We ran r2SCAN on a 2D sheet of ZrSnSe₄ (P2/c, no. 13) (2 ML) and found that its E_vac − E_VBM is 6.30 eV.

When AuCoS₂(112̄0) surface (P6₃/mmc, no. 194) (6.6 Å thick film) is calculated with HSE06, the E_vac − E_VBM is 5.92 eV.

We ran HSE06 on the (010) surface of Rb2Li2PbO4 (C2/m) (6.9 Å film) and found that its E_vac − E_VBM is 4.82 eV.

When Ba₂BiNbO₆(010) surface (C2/m, no. 12) (6.0 Å thick film) is calculated with HISS, the E_vac − E_VBM is 6.81 eV.

We ran rVV10 on a 2D sheet of SnFBr (P2₁/m, no. 11) (2 ML) (remark: doubtful: the cells may differ in a second way, such as a distortion that only some of them made, so their differences needn't come from the stated change) and found that its E_vac − E_VBM is 5.64 eV.

We ran PBEsol on a (11-20) film of RbCrVCl6 (about 9 Å thick, with F for the outermost Cl) (remark: doubtful: the cells may differ in a second way, such as a distortion that only some of them made, so their differences needn't come from the stated change) and found that its E_vac − E_VBM is 4.13 eV.

When AgBO₂(110) surface (I4̄2d, no. 122) (14.8 Å thick film) is calculated with r2SCAN, the E_vac − E_VBM is 5.88 eV.

When a chlorine dopant on a sulfur site (ClS) in a sheet of SrS₂O₆ (x_Cl = 7.14%) is calculated with PBEsol, the E_vac − E_VBM is 5.93 eV.

We ran r2SCAN+D3(BJ) on TaAsO₅(100) surface (P4/n, no. 85) (10.0 Å thick film) and found that its E_vac − E_VBM is 8.00 eV.

When BaMnAs₂O₈(100) surface (C2/m, no. 12) (8.1 Å thick film) is calculated with r2SCAN+rVV10 (remark: not the ground state), the E_vac − E_VBM is 6.99 eV.

When Sr₂SbBr(112̄0) surface (R3̄m, no. 166) (9.5 Å thick film) is calculated with HSE12, the E_vac − E_VBM is 4.16 eV.

When MgSc₂SnO₆(101̄0) surface (P3̄m1, no. 164) (11.6 Å thick film) is calculated with mBEEF, the E_vac − E_VBM is 5.57 eV.